Simulation summary

We ran PBEsol on SrZnOTe (P63mc) (-0.75% biaxial strain in the (10-10) plane) and found that its elastic strain energy is 0.708 meV per atom and its direction-averaged in-plane stress σip (positive for tension) is -0.670 GPa.